CdGa4Sb4S [Cm] was studied in HSE06+D3, where its theoretical band gap equals 1.1 eV.

Within r2SCAN, against HSE06's band edges, interstitial Na in Si(CN2)2 [Pn-3m] is found to have a defect's donor level, below the conduction-band bottom of 1.75 eV, a defect's acceptor level, above the valence-band top of 4.77 eV and a defect's deepest level, from the nearer band edge of 1.75 eV.

Within DFT (r2SCAN), Lu3C2Sb [P63/mmc] is found to have a volume of 18 Å³ per atom.

Within DFT (r2SCAN), C15 SrPd2 is found to have a bulk modulus of 91 GPa.

Within DFT (r2SCAN), the (010) surface of Dy3SiS2 [Immm] is found to have a surface energy of 0.8 J/m².

CdAlAsSe [R3m] was studied in hybrid DFT (HSE06), where its theoretical band gap equals 1.9 eV.

Within DFT (r2SCAN), La3Pt2 [R-3] is found to have a net moment of 0.0 μB per atom.

La3Cu3Bi4 [I-43d] was studied in r2SCAN+rVV10, where its density equals 9.50 g/cm³, its energy above competing phases equals 9 meV/atom and its cohesive energy equals 4.29 eV/atom.

AgZn2InO4 [I-42m] was studied in DFT (r2SCAN), where its energy of formation equals -1.3 eV per atom.

Within DFT (r2SCAN), Ag4HgGe2S7 [Cc] is found to have a density of 5.24 g/cm³, an energy above competing phases of 3 meV/atom and a cohesive energy of 3.18 eV/atom. Experimentally, Ag4HgGe2S7 (Cc) has a density of 5.321 g/cm³ (monoclinic, X-ray density).

Within r2SCAN+rVV10, the (110) surface plane of carbon dioxide phase I is found to have a surface energy of 0.1 J/m².

CaMg4Zn2 [I4/mmm] was studied in DFT (r2SCAN), where its shear modulus equals 19 GPa and its Young's modulus equals 50 GPa.

CsLuCdTe3 [Cmcm] was studied in r2SCAN+rVV10, where its density equals 6.13 g/cm³, its energy above competing phases equals -14 meV/atom and its cohesive energy equals 3.59 eV/atom. Experiment gives CsLuCdTe3 (Cmcm) a density of 6.106 g/cm³ (orthorhombic, X-ray density).

TaSn2 [Fddd] was studied in DFT (r2SCAN), where its elongation of the equilibrium shape equals 1.05, its flatness of the equilibrium shape equals 1.066, its share of the equilibrium shape on its main form of face equals 32 %, its mean surface energy of the equilibrium shape equals 1.19 J/m², its formation energy of a 5 nm particle equals 0.223 eV per atom and its sphericity of the equilibrium shape equals 0.93.

tricalcium silicate (Ca3SiO5) [P63mc] was studied in GW (G₀W₀@r2SCAN), where its theoretical band gap equals 5.3 eV.

ScInO3 [R-3] was studied in a search for surface states (r2SCAN) (remark: may differ on a face or cut of like energy), where its theoretical reach of empty surface states into the gap equals 0.26 eV, its theoretical reach of filled surface states into the gap equals 0.33 eV and its theoretical part of the gap that surface states fill equals 0.58 eV.